Compound	Symmetry	System	Theory	CRTA Seebeck coefficient α at nh = 10¹⁹ cm⁻³ and T = 300 K [μV/K]	Hole inertial (conductivity) effective mass at 300 K for p = 10¹⁹ cm⁻³ [m_e]	Nv*K* for 10¹⁹ holes/cm³ at T = 300 K	Peak thermoelectric power factor (PF) for holes at 300 K with a constant relaxation time of 10 fs [μW/(cm K²)]	Peak thermoelectric power factor (PF) for holes along the most favourable axis at 300 K with a constant relaxation time of 10 fs [μW/(cm K²)]	Peak σS² along the most favourable axis relative to σS² along the least favourable axis at equal p-type doping (300 K)
Cu2ZnSnS4	Pmn21	temperature: 300, bands: hse06, doping: 19	Boltzmann transport at a constant relaxation time (r²SCAN's bands fitted to HSE06's, with spin-orbit coupling)	306	0.89	1.3	7.4	10.4	1.4